Simulation summary

formula & system & theory & remark & stable charge state across the band gap of monolayer MoS$_{2}$ [e] \\
\hline
O vacancy near the interface of amorphous Al$_{2}$O$_{3}$ on single-layer MoS$_{2}$ & 1.5 Å deep in the a-Al$_{2}$O$_{3}$ layer measured from interface 1, bonded to 3 Al & r²SCAN+rVV10 & one site in one model; shallow levels aren't counted; includes a wider rearrangement of the stack; a lower structure may be missing & 2 \\
an O dangling bond (backed by one Si) with added H near the interface of amorphous SiO2 on monolayer MoS2 & 0.7 Å into the amorphous SiO2 from interface 2 & HISS & one site in one model; shallow levels aren't counted; a lower structure may be missing & 0.00 \\